First-principles data

Task: estimate the r2SCAN meta-GGA result for La2Al3Si3 (P3m1).
Answer: atomic volume 22 Å^3/atom